Hf2MoO7 in Cc / r2SCAN+rVV10 / volume: 12 Å³ per atom
Pb3TiO4 in Pm / r2SCAN+U+rVV10 / volume: 17 Å³ per atom
LaNiAl3 in I4mm / r2SCAN / volume: 19 Å³ per atom
BiGeSe4 in P-1 / r2SCAN+rVV10 / volume: 30 Å³ per atom
Ba3RhAs3 in Pnma / r2SCAN / volume: 31 Å³ per atom
V3Te2Se in Pmma / r2SCAN+rVV10 / volume: 21 Å³ per atom
WC-type TaAs / r2SCAN+rVV10 / volume: 17 Å³ per atom
CuBi in P-3 / optB86b-vdW / volume: 23 Å³ per atom
Li6Tc3N6HF2 in P6_3/mmc / HSE06 / volume: 9 Å³ per atom
Ti5Co2GaC5 in P4/mmm / r2SCAN / volume: 11 Å³ per atom
CaZn2CoTe4 in Pmn2_1 / r2SCAN / volume: 29 Å³ per atom
Ru2VO6 in Pc / r2SCAN+U / volume: 10 Å³ per atom
CoSn2Si2 in Pmmn / r2SCAN / volume: 18 Å³ per atom
CoSbO2(PO4) in P-1 / r2SCAN+U+rVV10 / volume: 11 Å³ per atom
BaW2O7 in P-1 / r2SCAN / volume: 15 Å³ per atom
Ga(CO3)F in P21/c / r2SCAN+rVV10 / volume: 10 Å³ per atom